Calculated properties

When Sr2HfSnO6 (space group Fm-3m, #225) is calculated with DFT (r2SCAN), the lattice parameter a is 8.170 angstrom, the density is 6.924 g/cm^3 and the average nearest-neighbor distance is 2.210 angstrom.
We ran DFT (PBEsol) on γ-LiAlO2 and found that its lowest zone-centre optic mode frequency (negative when imaginary) is 122.9 cm^-1, its one-third of the trace of the high-frequency dielectric tensor is 2.780, its zero-frequency electronic refractive index (directional average) is 1.667 and its optical birefringence (extraordinary minus ordinary) is -0.020. In the lab, LiAlO2 (P41212) shows a refractive index of 1.6197 (γ, single crystal, at 633 nm, in the basal plane).